Calculated properties

Formula  Space group  Case  Theory  Density of states within about 0.4 eV of the Fermi level [states/eV per atom]
trigonal zirconium molybdenum aluminum nitride Zr$_3$MoAl$_2$N$_2$  P3m1  -  HSE06  0.338
YWO4  Cmmm  neutral O vacancy (3-fold site), 24-atom cell  HSEsol+SOC  0.118
tetragonal Nb-Cu-Al compound NbCuAl$_2$  P4/mmm  -  r2SCAN+SOC  0.269
monoclinic Pt$_4$SSe$_4$Te$_3$  Cm  Vac$_\text{Pt}^{×}$ center (next to 5 Se and 1 Te), simulation box of 24 atoms  HSE06  0.216